Calculated properties

formula; space group; case; functional; cell volume per atom [Å^3/atom]
NbMo3; Cmmm, No. 65; uniaxial [010] strain of +2%; PET-OMat-S (machine-learned potential); 16.5